According to GGA-PBEsol, a (010) slab of ordered Sc0.5In0.5N (space group No. 26) (12.2-Å-thick slab) has a VBM depth below vacuum of 5.3 eV.
According to HSE, a (100) slab of As2In3P (space group No. 119) (4.3-Å-thick slab) has a VBM depth below vacuum of 5.5 eV.